DFT-HSE06 gives ordered Hf₁.₅Ti₀.₅BiAs [P6̄m2, hexagonal] a density of electronic states g(E) within roughly 0.4 eV on either side of the Fermi level of 0.278 states/eV per atom.